When the etch step *Ga + *NH2 + HBr(g) → *Ga-Br + NH3(g) (HBr turning NH2 into NH3; once the site has reacted with 1 HBr) on GaN(10-10) with all top-layer Ga and N atoms singly terminated by OH and H, respectively (simulation cell of 0.99 nm²) is calculated with r²SCAN+rVV10 (remark: other bonds change too), the vacuum-aligned highest occupied level of the product slab, free of gaseous products is -6.85 eV, the lowest unoccupied energy level of the slab relative to vacuum after the reaction step and removal of any gaseous product is -5.22 eV and the outward surface dipole change per cell from before to after the step, with any gas-phase product removed is -0.67 e Å.
When the reaction N-H* + N-Zr(C5H5)(NMe2)2* → (N)2Zr(C5H5)(NMe2)* + HNMe2 (later ligand exchange; following N-H* + ZrCp(NMe2)3 → N-Zr(C5H5)(NMe2)2* + HNMe2; the grafted Zr is bonded to one NH of the surface) on β-Si3N4(0001) surface with 6.0 NH2/nm² and 6.0 NH/nm² (in-plane supercell area of 1.50 nm²) is calculated with r²SCAN+rVV10 (remark: may be largely strain), the vacuum-aligned highest occupied eigenvalue of the slab in the final state without any gas-phase product is -4.54 eV, the slab LUMO energy relative to vacuum after the reaction step (any gaseous product removed) is -0.86 eV and the outward dipole moment change Δμ per cell after the reaction step, relative to the surface before it, excluding any gas-phase product is -0.16 e Å.
We ran r²SCAN+rVV10 on the etch step H(g) → H (on the site's neighbour Si), with none of the surface's bonds parted (the first reaction of H• near the Ge-Si back bond of (*Ge)(*Si)GeH2; once the site has reacted with 1 H2) on (100) surface of Si0.5Ge0.5 in the 2×1 reconstruction with one H at each end of every dimer (near the site: one Si that starts bonded to Si at 2.35, Si at 2.37, Si at 2.38 and Ge at 2.39 Å, 1.22 nm² cell) (remark: its k-points omit Γ, so the gap may be too wide; one random arrangement of the alloy) and found that its highest occupied orbital energy of the initial slab on the absolute vacuum scale is -5.07 eV and its vacuum-aligned LUMO level of the starting slab is -3.31 eV.
When the etch step (*NH)SiF2(CH3) + H2O(g) → *NH2 + SiF2(CH3)(OH)(g) (H2O breaking the last Si-N back bond) on α-cristobalite SiO2(101) slab terminated by 4.9 single Si–OH groups per nm² of surface (simulation cell of 1.63 nm²) is calculated with r²SCAN+rVV10, the vacuum-aligned highest occupied level of the product slab, free of gaseous products is -7.45 eV, the lowest unoccupied energy level of the slab relative to vacuum after the reaction step and removal of any gaseous product is -1.41 eV and the outward surface dipole change per cell from before to after the step, with any gas-phase product removed is -0.18 e Å.